DFT results

With r2SCAN+rVV10, we obtain for Ta₅Co (space group Cmmm) an electronic density of states near the Fermi level (within about 0.2 eV) of 0.654 states/eV per atom, a spin polarization P close to the Fermi level of -5.25 % and a largest on-site spin moment of 1.409 μ_B.
Calculations on SrAuZn2Sn (space group I4mm) with WC yield an electronic density of states near the Fermi level (within about 0.2 eV) of 0.374 states/eV per atom.
Calculations on SrZnAsH (space group P3m1) with DD-PBE0 yield a calculated electronic band gap of 1.81 eV.
Calculations on La2Pd2PBiO2 (space group P4mm) with PBEsol+DMFT yield a max. long-lived d moment (PM state) of 0.010 μ_B, a largest instantaneous d-shell moment m_inst of 0.688 μ_B and a quasi-particle mass in units of the bare band mass of 1.009.